ZrO2:La (Pca2₁, 6.25% cation-site substitution, 1.56% of O sites vacant for charge balance), (111) film, in-plane biaxial strain 0%, a single quasi-random Zr30La2O63 configuration
functional: r²SCAN+rVV10
mean polar off-site displacement of the anion sublattice from fluorite: 0.274 Å
σ_∥ (mean in-plane stress, tensile positive): 0.1 GPa